Calculated properties

We ran PBEsol on AlGa$_3$SnAs$_2$Se (space group Cm) and found that its incompressibility is 57 GPa. We ran HSE06 on InB3N3As (space group P3m1) (remark: doubtful: it relaxed to a cell whose proportions differ from the given one's by over 8%; without LO-TO splitting) and found that its highest optical phonon frequency at Γ is 1565 cm^-1. When Mo2Pd5Ir (space group Amm2) (+1.12% shear strain between [100] and [001]) is calculated with r2SCAN, the lowest zone-center optical phonon frequency (negative if imaginary) is 69.48 cm^-1. We ran rVV10 on ordered Sn$_{0.25}$Ge$_{0.75}$Se (space group Pm) and found that its volume is 25.9 Å3/atom.